hydroxylated α-Al2O3 (0001) facet with bridge-bonded OH at a surface concentration of 15.3/nm², Ta atom (bonded to 5 Cl, and to O of the surface) of intact adsorbed TaCl5, coverage 0.73 per nm²
functional: r2SCAN+rVV10
remark: a bond of the surface opens
length of the shortest tantalum–chlorine bond: 2.32 Å
length of the longest tantalum–chlorine bond: 2.39 Å
bond length between adsorbate Ta and surface O: 2.03 Å
vertical position with respect to the top non-H surface atom prior to adsorption: 2.8 Å